First-principles data

a bilayer of WSSe (Se-W-S from the bottom) on MoSSe (S-Mo-Se from the bottom) in AbA BcB stacking, sites lettered from the bottom, anions in capitals, strained to a common lattice / rev-vdW-DF2 (remark: not checked against measurements) / electrostatic potential step (vacuum above minus below) 19.0 mV / interlayer shear mode of rigid layers 16.9 cm-1 / interlayer breathing mode of rigid layers 29.4 cm-1
bare Ru(0001), HfCl4 adsorbed on a full inhibitor layer of hexafluoroacetylacetone (enol) (bound by Hhfac → C5HO2F6* + ½ H2; 2.5 per nm²), less one molecule per cell,, 1.57 nm² cell / transition-state theory on rev-vdW-DF2//r²SCAN+rVV10 (remark: not checked against measurements; with estimated vibrations) / Arrhenius activation energy of molecular desorption (250 °C) 2.36 eV / log10 of the rate constant of molecular desorption in s⁻¹ (150 °C) -10.5 / log10 of the rate constant of molecular desorption in s⁻¹ (250 °C) -5.1 / log10 of the rate constant of molecular desorption in s⁻¹ (350 °C) -1.5
single gas-phase pair of neutral Rb and Sb atoms, lowest state found, referenced to the free atoms / scalar-relativistic MP2 (remark: not checked against measurements) / interaction energy (0.9 Å apart) 363.6 eV / interaction energy (1 Å apart) 236.0 eV / interaction energy (1.1 Å apart) 158.6 eV / interaction energy (1.2 Å apart) 108.9 eV / interaction energy (1.3 Å apart) 75.56 eV / interaction energy (1.4 Å apart) 52.58 eV
gas-phase DEA pathway of PtBr(CO) with PtBr⁻ as the ionic fragment and CO as the neutral fragment / CCSD(T)//ωB97X-D3(BJ) (remark: not checked against measurements; includes a large, rough spin-orbit shift) / thermochemical threshold energy at 0 K 0.09 eV
Si–O bond scission by the F⁻ ion in water for the SiH(OH)$_2$–OSiH$_3$ cluster model of hydrogen silsesquioxane (HSQ), 3 additional explicit H₂O, etchant at 1 mol L⁻¹, associative reaction path / ωB97M-V/SMD//B3LYP-D4 (remark: this method missed its lab check) / Gibbs energy of the reactant complex relative to the separated reactants (25 °C) 16.5 kJ/mol / Gibbs energy of the first transition state relative to the separated reactants (Si-F forms, 25 °C) 33.8 kJ/mol / Gibbs energy of the intermediate relative to the separated reactants (adduct, 25 °C) 23.3 kJ/mol / Gibbs energy of the second transition state relative to the separated reactants (Si-O breaks, 25 °C) 53.4 kJ/mol / Gibbs energy of the product complex relative to the separated reactants (25 °C) 34.5 kJ/mol
silanol-terminated SiO$_2$ (α-cristobalite, (101) face) with 4.9 single ≡Si–OH sites per nm², surface O atom (bonded to Si, and to Ga of the adsorbate; 0.3 Å below the adsorbate-free surface's top heavy atom) beside the adsorbed product of the step O-GaEt2* + H2O → O-GaEt(OH)* + C2H6 (earlier: GaEt3 binds at O-H and loses Et as C2H6), adsorbate coverage of 0.61 per nm² / r²SCAN ΔSCF on r²SCAN+rVV10 geometries (remark: its lab check passed, but had no case like this; the product may have lower forms) / core-level O 1s binding energy (from the vacuum level of the adsorbate-free surface, calibrated to one measured line) 536.63 eV / core-level O 1s binding-energy shift (relative to the substrate's own line) -1.34 eV / initial-state part of the O 1s shift (relative to the substrate's own line) -0.98 eV / final-state (screening) part of the O 1s shift (relative to the substrate's own line) -0.36 eV
melt-quenched amorphous InGaZnO$_4$ (quench rate 270 K/ps), In atom (bonded to 6 O; 3.73 Å from the defect) at an O vacancy holding one H (charge +1; as H on metal; the missing O was bonded to 2 In and 2 Ga; nearest metals Ga at 1.9 Å, In at 2.2 Å, Ga at 2.6 Å, In at 2.8 Å and In at 3.5 Å) / r2SCAN meta-GGA (remark: such values missed their lab check, which had only other elements; a learned potential made the glass; the sign means little, as η is near 1) / quadrupole coupling C_Q of ¹¹⁵In -245 MHz / field-gradient asymmetry η 0.99
ionization equilibrium [TeOF$_2$(OH)$_3$]⁻ ⇌ H⁺ + [TeO$_2$F$_2$(OH)$_2$]²⁻ in water / ωB97M-V/SMD//B3LYP-D4 with 12 explicit outer waters plus a DLPNO-CCSD(T) correction found without them (remark: the same calculation in ωB97M-V/SMD missed its lab check; the method's mean absolute error on like measurements is 1.9 log units) / pKa at 25 °C 5.5